DFT results

Ru on Hf's site in monoclinic HfO2 (P21/c) (net spin 2 μB at charge +2 and 3 μB at charge +1) was studied in HISS + one-dimensional multiphonon theory with HSE06 coupling (remark: a lower electronic state was found; the host also self-traps holes; such values missed their lab check badly, and real capture can be far faster), where its σ_p (direct multiphonon, 300 K, q = +1) equals 4.8e-20 cm².
Within HISS + one-dimensional multiphonon theory with HSE06 coupling, the B_{Si} defect in β-silicon nitride (total spin moment of 1 μB in the 0 charge state and 0 μB in the -1 charge state) (remark: from an extrapolated curve; near or past the s-wave limit, so it only shows fast capture; such values missed their lab check badly, and real capture can be far faster) is found to have a σ_p (direct multiphonon, 300 K, q = -1) of 2.3e-13 cm².
A Sn_{In}-Vac_{O} pair in IGZO (No. 10) (cation-ordered, In site with 6 O neighbours (mean 2.19 Å) and O site with 3 In + 1 Zn neighbours (mean 2.12 Å), moment 1 μB in charge state +2 and 0 μB in charge state +1) was studied in HSE06 + one-dimensional multiphonon theory (remark: one charge is never the lowest (negative U); the pair isn't bound at some charges; from an extrapolated curve; near or past the s-wave limit, so it only shows fast capture; such values missed their lab check badly, and real capture can be far faster), where its electron capture cross-section σ_n at room temperature via direct multiphonon emission, defect charge q = +2 before capture equals 4.8e-12 cm², its electron capture cross-section σ_n at 150 K via direct multiphonon emission, defect charge q = +2 before capture equals 9.4e-12 cm², its electron capture cross-section σ_n at 450 K via direct multiphonon emission, defect charge q = +2 before capture equals 3.1e-12 cm², its C_n (300 K, direct multiphonon capture, defect charge q = +2 before capture) equals 0.00011 cm³/s and its local Arrhenius activation energy of the electron-capture cross-section σ_n at about 300 K, trap charge +2 before capture equals -0.03 eV.
Mn on Ga's site next to a vacancy of Ga in wurtzite GaN (P63mc) (net spin 4 μB at charge +1 and 5 μB at charge 0) was studied in r2SCAN + one-dimensional multiphonon theory with HSE06 coupling (remark: the spin is unsure; a lower electronic state was found; from an extrapolated curve; other routes probably dominate; such values missed their lab check badly, and real capture can be far faster), where its electron capture cross-section σ_n at room temperature via direct multiphonon emission, defect charge q = +1 before capture equals 2.7e-19 cm².
Interstitial N in 4H-SiC (P63mc) (net spin 0 μB at charge +1 and 1 μB at charge 0) was studied in HSE06 + one-dimensional multiphonon theory (remark: other routes probably dominate; such values missed their lab check badly, and real capture can be far faster), where its electron capture cross-section σ_n at room temperature via direct multiphonon emission, defect charge q = +1 before capture equals 1.4e-22 cm², its electron capture cross-section σ_n at 150 K via direct multiphonon emission, defect charge q = +1 before capture equals 1.3e-22 cm², its electron capture cross-section σ_n at 450 K via direct multiphonon emission, defect charge q = +1 before capture equals 3.5e-22 cm², its C_n (300 K, direct multiphonon capture, defect charge q = +1 before capture) equals 2.8e-15 cm³/s and its local Arrhenius activation energy of the electron-capture cross-section σ_n at about 300 K, trap charge +1 before capture equals 0.03 eV.
The Hf_{i} defect in silicon (total spin moment of 2 μB in the +2 charge state and 3 μB in the +1 charge state) was studied in r2SCAN + one-dimensional multiphonon theory with HSE06 coupling (remark: the spin is unsure; from an extrapolated curve; other routes probably dominate; such values missed their lab check badly, and real capture can be far faster), where its σ_p (direct multiphonon, 300 K, q = +1) equals 9e-18 cm².
The Cu_{Ga} defect in beta-gallium(III) oxide (Ga site, CN = 6 (O), d_avg = 2.00 Å, M = 2 μB (q = 0), 1 μB (q = -1)) was studied in HISS + one-dimensional multiphonon theory with HSE06 coupling (remark: the host also self-traps holes; other routes probably dominate; such values missed their lab check badly, and real capture can be far faster), where its σ_p (direct multiphonon, 300 K, q = -1) equals 6.2e-18 cm².